Q: What does DFT-r2SCAN give for LaTi4Pd2 (space group Cmmm)?
A: The ρ$_{calc}$ is 6.56 g/cm3, the ΔE vs. competing phases is 39 meV/atom, the E$_{coh}$ is 4.81 eV per atom and the density of states at the Fermi level is 1.03 per eV per atom.

Task: estimate the r2SCAN+rVV10 result for GaGeCO6 (space group P-1).
Answer: average volume per atom 11.6 A^3/atom

Task: estimate the r2SCANh result for LiAlH4 (space group Cmmm).
Answer: mean reaction energy for full H$_{2}$ release 0.50 eV per molecule and theoretical weight loss on complete H$_{2}$ release 10.62 %

Q: What does r2SCAN+rVV10 give for Y$_{2}$Zn$_{2}$Se$_{5}$ (space group I4/mmm, tetragonal)?
A: The average volume per atom is 26.0 A^3/atom.

Task: estimate the DFT-HSE06 result for Cs$_{2}$AgSb (space group Cmcm, orthorhombic).
Answer: calculated minimum direct energy gap 1.79 eV

Task: estimate the r2SCAN+rVV10 result for Cu$_{3}$SnO$_{4}$ (space group C2/m, monoclinic).
Answer: ρ$_{calc}$ 6.25 g/cm3, ΔE vs. competing phases 63 meV/atom and E$_{coh}$ 4.48 eV per atom

Q: What does DFT-r2SCAN give for Li$_{4}$CrSi$_{5}$N$_{10}$ (space group Cm, monoclinic)?
A: The ρ$_{calc}$ is 3.05 g/cm3, the ΔE vs. competing phases is 90 meV/atom and the E$_{coh}$ is 5.13 eV per atom.

Q: What does DFT-r2SCAN give for Li$_{6}$MgI$_{8}$ (space group Fm$\bar{3}$m, cubic)?
A: The net spin moment is 0.00 Bohr magnetons per atom.

Q: What does DFT-r2SCAN give for NaSc₅Ti₂VN₉ (space group P3m1)?
A: The net spin moment is 0.00 Bohr magnetons per atom.

Q: What does r2SCAN+U give for Ni$_{7}$O$_{8}$ (space group Cmmm, orthorhombic)?
A: The formation energy per atom is -1.14 eV per atom.

Q: What does DFT-r2SCAN give for V3CrGa2N2 (space group P3m1)?
A: The ρ$_{calc}$ is 6.62 g/cm3, the ΔE vs. competing phases is 47 meV/atom, the E$_{coh}$ is 4.85 eV per atom and the density of states at the Fermi level is 0.52 per eV per atom.

Task: estimate the r2SCAN+U result for Mg$_{3}$V$_{7}$Si$_{5}$O$_{20}$ (space group C2/m, monoclinic).
Answer: calculated E$_{gap}$ 2.55 eV